- SnSSe (P2/m): PET-OMat-S (machine-learned potential) (remark: doubtful: it includes the strain energy of another functional's geometry) formation energy from the elements -0.34 eV per atom
- TiSiO4 (F-43m): DFT-PBE formation energy from the elements -2.93 eV per atom
- Ga2PAs (No. 115): PET-OMat-S (machine-learned potential) formation energy from the elements -0.37 eV per atom
- BaCu2O2 (No. 141): DFT-PBE formation energy from the elements -1.34 eV per atom